FrKAu2 (Amm2); r2SCAN shifted to the HSE06 gap; refractive index at 589 nm (along a): 2.77; refractive index at 589 nm (along b): 2.88; refractive index at 589 nm (along c): 2.50
orthorhombic AgSCN (Pnnm); r2SCAN shifted to the HSE06 gap; refractive index at 589 nm (along a): 2.05; refractive index at 589 nm (along b): 2.23; refractive index at 589 nm (along c): 1.85
CoV3O8 (P1); r2SCAN+U shifted to the HSE06 gap; refractive index at 589 nm (at 40° from c): 2.03; refractive index at 589 nm (at 42° from b): 2.07; refractive index at 589 nm (at 12° from a): 2.08
RbPbNbS4 (P21/m); r2SCAN+rVV10 shifted to the HSE06 gap; refractive index at 589 nm (nearly perpendicular to the ab plane): 2.49; refractive index at 589 nm (along b): 2.57; refractive index at 589 nm (at 3° from a): 2.75
NH4CsI2 (I41/amd); r2SCAN+rVV10 shifted to the HSE06 gap; refractive index at 589 nm (across c): 1.76; refractive index at 589 nm (along c): 1.74
KYGeSe3 (P21/m); r2SCAN+rVV10 shifted to the HSE06 gap; refractive index at 589 nm (at 22° from c): 2.57; refractive index at 589 nm (at 40° from a): 2.69; refractive index at 589 nm (along b): 4.15
C14H14O2 (P-1); r2SCAN+rVV10 shifted to the HSE06 gap; refractive index at 589 nm (at 29° from b): 1.59; refractive index at 589 nm (at 52° from a): 1.79; refractive index at 589 nm (at 15° from c): 1.95
GaNb(PO4)2(SO4) (Cc); r2SCAN shifted to the HSE06 gap; refractive index at 589 nm (at 5° from c): 1.75; refractive index at 589 nm (along b): 1.76; refractive index at 589 nm (nearly perpendicular to the bc plane): 1.79
CaAg2F4 (Cmmm); r2SCAN shifted to the HSE06 gap; refractive index at 589 nm (along a): 1.61; refractive index at 589 nm (along b): 1.60; refractive index at 589 nm (along c): 1.62
CsPb2BiBr8 (P2/m); r2SCAN shifted to the HSE06 gap + SOC; refractive index at 589 nm (at 44° from a): 2.39; refractive index at 589 nm (along b): 2.40; refractive index at 589 nm (at 45° from c): 2.64
Li3GdSb2 (P-3m1); r2SCAN shifted to the HSE06 gap; refractive index at 589 nm (across c): 3.92; refractive index at 589 nm (along c): 3.44
K2SrBr2Cl2 (C2/m); r2SCAN+rVV10 shifted to the HSE06 gap; refractive index at 589 nm (at 3° from a): 1.68; refractive index at 589 nm (along b): 1.68; refractive index at 589 nm (nearly perpendicular to the ab plane): 1.71
Sr4TiN4 (P-1); r2SCAN shifted to the HSE06 gap; refractive index at 589 nm (at 27° from b): 2.56; refractive index at 589 nm (at 47° from c): 2.58; refractive index at 589 nm (at 40° from a): 2.71
Cs4Ag2SbP (Amm2); r2SCAN+rVV10 shifted to the HSE06 gap; refractive index at 589 nm (along a): 3.39; refractive index at 589 nm (along b): 2.63; refractive index at 589 nm (along c): 3.50
Be2(BO3)I (R-3c); r2SCAN shifted to the HSE06 gap; refractive index at 589 nm (across c): 1.75; refractive index at 589 nm (along c): 1.91
MgCdIn2Cl6 (P4mm); r2SCAN+rVV10 shifted to the HSE06 gap; refractive index at 589 nm (across c): 2.05; refractive index at 589 nm (along c): 2.04
GdTbCu2O4 (P-3m1); r2SCAN shifted to the HSE06 gap; refractive index at 589 nm (across c): 2.22; refractive index at 589 nm (along c): 2.05
RbSrCrO4 (P21/m); r2SCAN+U shifted to the HSE06 gap; refractive index at 589 nm (nearly perpendicular to the ab plane): 1.79; refractive index at 589 nm (along b): 1.79; refractive index at 589 nm (at 7° from a): 1.83
C12H8F2N2O2 (P-1); r2SCAN+rVV10 shifted to the HSE06 gap; refractive index at 589 nm (at 41° from a): 1.49; refractive index at 589 nm (at 36° from b): 2.02; refractive index at 589 nm (at 44° from c): 2.19
Tl2NdSmSe4 (P2/m); r2SCAN+rVV10 shifted to the HSE06 gap; refractive index at 589 nm (along b): 2.98; refractive index at 589 nm (along a): 2.98; refractive index at 589 nm (perpendicular to the ab plane): 3.04
TlSrCrF6 (Imma); r2SCAN+U shifted to the HSE06 gap; refractive index at 589 nm (along a): 1.59; refractive index at 589 nm (along b): 1.61; refractive index at 589 nm (along c): 1.61
CdZnSi2P4 (I-4); r2SCAN shifted to the HSE06 gap; refractive index at 589 nm (across c): 3.35; refractive index at 589 nm (along c): 3.36
FeInO3 (R-3); r2SCAN+U shifted to the HSE06 gap; refractive index at 589 nm (across c): 2.23; refractive index at 589 nm (along c): 2.17
K2CaThSe4 (P2/m); r2SCAN+rVV10 shifted to the HSE06 gap; refractive index at 589 nm (at 33° from c): 2.25; refractive index at 589 nm (along b): 2.40; refractive index at 589 nm (at 15° from a): 2.41